Simulation summary

attack of H3PO4(aq) that breaks the Si–N bond of Si(NHSiH3)2(OH)-NHSiH3 (a cluster representing silicon nitride), 3 added explicit waters, c(etchant) = 1 mol/L, along the associative path by ωB97M-V/C-PCM//B3LYP-D4 (remark: this method missed its lab check; the vibrations don't confirm a saddle; ωB97M-V's Si-N barriers are far below those from measured etch rates) -> activation free energy at 25 °C (largest rise from the reactants or any earlier minimum) 47.1 kJ/mol, log10 of the Eyring rate constant per bond (s⁻¹) at 25 °C and 1 M etchant 4.5
aqueous SiH2(SiH3)–Br + H3O⁺ acid hydrolysis reaction (Si–Br cleavage, cluster model of Si following a halogen etch), 3 added explicit waters, c(etchant) = 1 mol/L, along the associative path by LC-ωPBE-D3(BJ)/SMD//B3LYP-D4 (remark: this method missed its lab check; rough, as its top isn't a saddle; probably too high, as the hydronium must stay beside the bond) -> activation free energy at 25 °C (largest rise from the reactants or any earlier minimum) 56.4 kJ/mol, log10 of the Eyring rate constant per bond (s⁻¹) at 25 °C and 1 M etchant 2.9
aqueous cleavage of the Si-H bond of Si(SiH3)(NH2)(OH)-H (a cluster model of silicon with nitrogen) by OH⁻, 3 added explicit waters, c(etchant) = 1 mol/L, along the associative path by DLPNO-CCSD(T)/CBS//B3LYP-D4 plus ωB97M-V/SMD solvation (remark: this method missed its lab check) -> activation free energy at 25 °C (largest rise from the reactants or any earlier minimum) 53.9 kJ/mol, log10 of the Eyring rate constant per bond (s⁻¹) at 25 °C and 1 M etchant 3.3
the aqueous cleavage of the Si-N bond of SiF3-NHSiH3 (a cluster model of silicon nitride) by water, 3 further explicit waters, in pure water, associative path by PBE0-D3(BJ)/SMD//B3LYP-D4 (remark: this method missed its lab check; ωB97M-V's Si-N barriers are far below those from measured etch rates) -> activation free energy at 25 °C (largest rise from the reactants or any earlier minimum) 29.3 kJ/mol, common logarithm of the transition-state theory (TST) rate per bond per second in pure water at 25 °C 7.7